Computed values

Zr4ZnCdO (P-1) was studied in HSE12s, where its calculated bandgap equals 0.0 eV.